InBTeF4 (F-43m) by DFT-r2SCAN (remark: doubtful) => N(E) within ~0.2 eV of EF 0.079 states/eV per atom
Ag2NiSn (Pm) by DFT-r2SCAN => N(E) within ~0.2 eV of EF 0.372 states/eV per atom